Calculated properties

## zinc silicate phase IV, Cl in an interstitial position (Clᵢ)
the study of a defect (r2SCAN, against HSE06's band edges) results
defect formation energy E_f (E_F at midgap, most favorable chemical potentials): 4.14 eV
interstitial formation energy at mid-gap (elemental reference): 2.94 eV

## hexagonal Na₃Ca₃AlP₄ (space group P6₃mc, hexagonal), vanadium at the Al position
the study of a defect (r2SCAN, against HSE06's band edges) results
defect formation energy E_f (E_F at midgap, most favorable chemical potentials): 0.29 eV

## monoclinic Cd₂ZnTe₃ (space group Cc, monoclinic), Cr at the Zn position (CrZn)
the study of a defect (r2SCAN+rVV10, against HSE06's band edges) results
defect formation energy E_f (E_F at midgap, most favorable chemical potentials): 0.85 eV
defect formation energy at mid-gap on the lowest-energy site under the most favorable growth conditions: 0.85 eV

## Ba3Te2O9 (space group P63/mmc), N on O's site
the study of a defect (r2SCAN, against HSE06's band edges) results
defect formation energy E_f (E_F at midgap, most favorable chemical potentials): 4.26 eV

## inverse spinel zinc orthostannate (space group Imma, orthorhombic), H in an interstitial position (Hᵢ)
the study of a defect (r2SCAN, against HSE06's band edges) results
defect formation energy E_f (E_F at midgap, most favorable chemical potentials): 0.03 eV

## 3R-molybdenum diselenide (space group R3m, rhombohedral), Pd in an interstitial position (Pdᵢ)
the study of a defect (r2SCAN+rVV10, against HSE06's band edges) results
defect formation energy E_f (E_F at midgap, most favorable chemical potentials): 1.46 eV
interstitial formation energy at mid-gap (elemental reference): 1.43 eV

## RbScS2 (space group R-3m), P on S's site
the study of a defect (r2SCAN+rVV10, against HSE06's band edges, with one trapped carrier's self-interaction removed) results
defect formation energy E_f (E_F at midgap, most favorable chemical potentials): 1.28 eV

## monoclinic Ca₁₁Al₁₄O₃₂ (space group C2, monoclinic), native O interstitial (Oᵢ)
the study of a defect (r2SCAN, against HSE06's band edges) results
defect formation energy E_f (E_F at midgap, most favorable chemical potentials): 1.47 eV
interstitial formation energy at mid-gap (elemental reference): 0.37 eV

## rhombohedral Cd₄ZnS₅ (space group R3m, rhombohedral), Ge at the S position (GeS)
the study of a defect (r2SCAN, against HSE06's band edges) results
defect formation energy E_f (E_F at midgap, most favorable chemical potentials): 2.23 eV

## hexagonal calcium zinc oxysulfide (space group P6₃mc, hexagonal), N at the S position (NS)
the study of a defect (r2SCAN, against HSE06's band edges) results
defect formation energy E_f (E_F at midgap, most favorable chemical potentials): 1.70 eV

## tetragonal PbSnTe₂ (space group P4/mmm, tetragonal), Cd in an interstitial position (Cdᵢ)
the study of a defect (r2SCAN+rVV10, against HSE06's band edges) results
defect formation energy E_f (E_F at midgap, most favorable chemical potentials): 1.77 eV
interstitial formation energy at mid-gap (elemental reference): 1.30 eV

## Mg2TeSe (space group R3m), N on Te's site
the study of a defect (r2SCAN+rVV10, against HSE06's band edges, with one trapped carrier's self-interaction removed) results
defect formation energy E_f (E_F at midgap, most favorable chemical potentials): 1.11 eV

## orthorhombic zirconium dioxide (space group Pca2₁, orthorhombic), C in an interstitial position (Cᵢ)
the study of a defect (r2SCAN, against HSE06's band edges) results
defect formation energy E_f (E_F at midgap, most favorable chemical potentials): 5.09 eV
interstitial formation energy at mid-gap (elemental reference): 5.09 eV

## tetragonal Be₂SnSiP₄ (space group I4̄, tetragonal), Al in an interstitial position (Alᵢ)
the study of a defect (r2SCAN, against HSE06's band edges) results
defect formation energy E_f (E_F at midgap, most favorable chemical potentials): 4.46 eV
interstitial formation energy at mid-gap (elemental reference): 3.45 eV

## gamma-yttrium pyrosilicate, Na in an interstitial position (Naᵢ)
the study of a defect (r2SCAN, against HSE06's band edges, with one trapped carrier's self-interaction removed) results
defect formation energy E_f (E_F at midgap, most favorable chemical potentials): 0.84 eV
interstitial formation energy at mid-gap (elemental reference): -0.08 eV

## monoclinic tetracyanoethylene (space group P2₁/c, monoclinic), H in an interstitial position (Hᵢ)
the study of a defect (r2SCAN+rVV10, against HSE06's band edges) results
defect formation energy E_f (E_F at midgap, most favorable chemical potentials): 0.32 eV

## perovskite calcium titanate (space group Pnma, orthorhombic), Y at the Ti position (YTi)
the study of a defect (r2SCAN, against HSE06's band edges, with one trapped carrier's self-interaction removed) results
defect formation energy E_f (E_F at midgap, most favorable chemical potentials): 1.43 eV
defect formation energy at mid-gap on the lowest-energy site under the most favorable growth conditions: 1.43 eV

## triclinic Sb₁₆Se₂₁S₃ (space group P1̄, triclinic), Ag in an interstitial position (Agᵢ)
the study of a defect (r2SCAN+rVV10, against HSE06's band edges) results
defect formation energy E_f (E_F at midgap, most favorable chemical potentials): 0.47 eV
interstitial formation energy at mid-gap (elemental reference): 0.47 eV

## cubic MgCd₃Te₄ (space group P4̄3m, cubic), Cu at the Cd position (CuCd)
the study of a defect (r2SCAN+rVV10, against HSE06's band edges, with one trapped carrier's self-interaction removed) results
defect formation energy E_f (E_F at midgap, most favorable chemical potentials): 0.36 eV

## tetragonal InAlP₂ (space group P4̄m2, tetragonal), Mg in an interstitial position (Mgᵢ)
the study of a defect (r2SCAN, against HSE06's band edges) results
defect formation energy E_f (E_F at midgap, most favorable chemical potentials): 1.86 eV
interstitial formation energy at mid-gap (elemental reference): 0.99 eV

## CoSb2-type iridium pernitride, H in an interstitial position (Hᵢ)
the study of a defect (r2SCAN, against HSE06's band edges) results
defect formation energy E_f (E_F at midgap, most favorable chemical potentials): 2.33 eV

## orthorhombic scandium(III) telluride (space group Fddd, orthorhombic), Na in an interstitial position (Naᵢ)
the study of a defect (r2SCAN+rVV10, against HSE06's band edges) results
defect formation energy E_f (E_F at midgap, most favorable chemical potentials): -0.01 eV
interstitial formation energy at mid-gap (elemental reference): -1.41 eV

## tetragonal SrTe₃O₈ (space group P4₂/m, tetragonal), Ge at the Te position (GeTe)
the study of a defect (r2SCAN, against HSE06's band edges, with one trapped carrier's self-interaction removed) results
defect formation energy E_f (E_F at midgap, most favorable chemical potentials): 1.82 eV

## monoclinic Ba₂Y₂O₅ (space group C2/m, monoclinic), Cu in an interstitial position (Cuᵢ)
the study of a defect (r2SCAN, against HSE06's band edges) results
defect formation energy E_f (E_F at midgap, most favorable chemical potentials): 1.57 eV
interstitial formation energy at mid-gap (elemental reference): 1.57 eV